Simulation summary

r²SCAN+rVV10 predicts that FeCrTe5 (space group Pnnm) has a density of 7.17 g/cm³, an energy above competing phases of 30 meV/atom and a cohesive energy of 3.21 eV/atom.

r²SCAN gives HgZn3Se3S (space group R3m) a shear modulus of 25 GPa and a Young's modulus of 66 GPa.

r²SCAN+U predicts that AgFeGeO4 (space group I-4) has a shear modulus of 19 GPa and a Young's modulus of 52 GPa.

HSE gives CuNi2O4 (space group C2/c) a largest atomic moment of 1.69 μB, a magnetisation of 0.00 T and a lead of parallel spins over the best other order of -54 meV per magnetic atom.